Ca₂OF₂ (Cmmm, orthorhombic), 1.5 GPa by GGA-PBEsol => atomic volume 13.9 Å^3/atom